rigid-ion Morse (force field) run on MgZnO2 (Pmc21) finished: wavenumber of the lowest-lying optical phonon at the Brillouin zone centre (negative if imaginary) = 96.36 cm-1
PET-OMat-S (machine-learned potential) run on SrCo2 (Fd-3m) finished: wavenumber of the lowest-lying optical phonon at the Brillouin zone centre (negative if imaginary) = -62.74 cm-1
DFT-r2SCAN run on L12 Cu3Ag, (001)-plane biaxial strain: -2% finished: wavenumber of the lowest-lying optical phonon at the Brillouin zone centre (negative if imaginary) = 113.5 cm-1
MACE-MPA-0 (machine-learned potential) run on SiSn (Pmma), -2% uniaxial strain along [010] finished: wavenumber of the lowest-lying optical phonon at the Brillouin zone centre (negative if imaginary) = 67.52 cm-1
DFT-PBE run on NiIn3 (P4/mmm) finished: wavenumber of the lowest-lying optical phonon at the Brillouin zone centre (negative if imaginary) = -29.61 cm-1
DFT (LDA) run on PbSnP2 (R3m) finished: wavenumber of the lowest-lying optical phonon at the Brillouin zone centre (negative if imaginary) = 37.42 cm-1
SevenNet-0 (machine-learned potential) run on Cu2SnGeO6 (R3) finished: wavenumber of the lowest-lying optical phonon at the Brillouin zone centre (negative if imaginary) = 68.59 cm-1
PET-OMat-S (machine-learned potential) run on Ge11Si (Cm) finished: wavenumber of the lowest-lying optical phonon at the Brillouin zone centre (negative if imaginary) = 54.66 cm-1
PW91 run on zinc-blende CdTe (F-43m), +1.6% uniaxial strain along [001] finished: wavenumber of the lowest-lying optical phonon at the Brillouin zone centre (negative if imaginary) = 130.2 cm-1
DFT-PBEsol run on TaWC2 (P-3m1) finished: wavenumber of the lowest-lying optical phonon at the Brillouin zone centre (negative if imaginary) = 131.1 cm-1
DFT-PBE run on boron nitride, 2D slab, in-plane εxx = εyy = +0.75% finished: wavenumber of the lowest-lying optical phonon at the Brillouin zone centre (negative if imaginary) = 802.7 cm-1
PET-OMAD-S (machine-learned potential) run on titanium monosulfide (P-6m2), uniaxially strained by +2% along [0001] finished: wavenumber of the lowest-lying optical phonon at the Brillouin zone centre (negative if imaginary) = 344.8 cm-1
MACE-MPA-0 (machine-learned potential) run on Li4MoCo3P4 (Amm2) finished: wavenumber of the lowest-lying optical phonon at the Brillouin zone centre (negative if imaginary) = 90.22 cm-1
rev-vdW-DF2 run on WMoSe4 (P-6m2), (0001)-plane biaxial strain: +1% finished: wavenumber of the lowest-lying optical phonon at the Brillouin zone centre (negative if imaginary) = 23.98 cm-1
DFT-r2SCAN run on ScAu2 (I4/mmm) finished: wavenumber of the lowest-lying optical phonon at the Brillouin zone centre (negative if imaginary) = 92.02 cm-1
PET-OMAD-S (machine-learned potential) run on TaNbVC2 (R3m) finished: wavenumber of the lowest-lying optical phonon at the Brillouin zone centre (negative if imaginary) = 100.9 cm-1
MACE-MPA-0 (machine-learned potential) run on In3GaAs4 (R3m), (0001)-plane biaxial strain: -0.8% finished: wavenumber of the lowest-lying optical phonon at the Brillouin zone centre (negative if imaginary) = 35.61 cm-1
MACE-MPA-0 (machine-learned potential) run on NiGeC (F-43m), cell parameters taken from NiSiC finished: wavenumber of the lowest-lying optical phonon at the Brillouin zone centre (negative if imaginary) = 148.2 cm-1
DFT (LDA) run on B2 MgSc (Pm-3m), -2% uniaxial strain along [110] finished: wavenumber of the lowest-lying optical phonon at the Brillouin zone centre (negative if imaginary) = 272.9 cm-1
PET-OMAD-S (machine-learned potential) run on wurtzite InAs (P63mc), -3% biaxial strain in the (0001) plane finished: wavenumber of the lowest-lying optical phonon at the Brillouin zone centre (negative if imaginary) = 36.65 cm-1
DFT-PBEsol run on GaAlAsSb (Pmm2) finished: wavenumber of the lowest-lying optical phonon at the Brillouin zone centre (negative if imaginary) = 64.26 cm-1
PET-OMat-S (machine-learned potential) run on HfSi5C4Ge2 (Pmm2) finished: wavenumber of the lowest-lying optical phonon at the Brillouin zone centre (negative if imaginary) = 39.26 cm-1
rigid-ion Morse (force field) run on t-zirconium dioxide, uniaxially strained by +1% along [001] (remark: doubtful) finished: wavenumber of the lowest-lying optical phonon at the Brillouin zone centre (negative if imaginary) = 425.8 cm-1
DFT-r2SCAN run on anatase (titanium dioxide), (100)-plane biaxial strain: -2% finished: wavenumber of the lowest-lying optical phonon at the Brillouin zone centre (negative if imaginary) = 117.3 cm-1